Simulation summary

crystal & case & functional & remark & result \\
\hline
amorphous TiO2 with 4.1 OH per nm² & reaction TiCl4 → TiCl3* + Cl*, 1.46 nm² cell & r²SCAN+rVV10 & one patch of a glass that a learned potential made & product-state length of the newly formed Ti–O bond 1.88 Å; product-state length of the newly formed Cl–Ti bond 2.28 Å \\
α-cristobalite SiO$_{2}$(101) with a single-silanol density of 4.9 nm⁻² & reaction O-H* + TiF4 → O-TiF3* + HF (first ligand exchange), 1.63 nm² supercell & r²SCAN+rVV10 & - & final-state Ti–O bond length (new bond) 1.79 Å \\
β-Si$_{3}$N$_{4}$(0001) with NH$_{2}$ and NH coverages of 6.0 and 6.0 nm⁻² & etch step (*N)2TiF2 + H2O(g) → (*N)TiF2(OH) + *NH (H2O breaking the Ti-N back bond; once the site has reacted with 1 HF; Ti in place of the reacting Si atom; the site also has a dative bond to *NH2), 1.50 nm² surface cell & r²SCAN+rVV10 & - & product Ti-O bond length (new bond) 2.00 Å; product N-H bond length (new bond) 1.03 Å \\
amorphous HfO2 with 6.7 OH per nm² & reaction O-H* + Ti(NMe2)4 → O-Ti(NMe2)3* + HNMe2 (Ti(NMe2)4 = tetrakis(dimethylamido)titanium), 1.19 nm² cell & r²SCAN+rVV10 & one patch of a glass that a learned potential made; other bonds change too & product-state length of the newly formed Ti–O bond 1.83 Å \\
(010)-oriented β-Ga$_{2}$O$_{3}$ with a hydroxylated surface, 5.8 terminal and 5.8 bridge-bonded OH per nm² & reaction O-H* + TiCl4 → O-TiCl3* + HCl (first ligand exchange), 1.37 nm² surface cell & r²SCAN+rVV10 & other bonds change too & bond distance of the new Ti-O bond in the product state 2.04 Å \\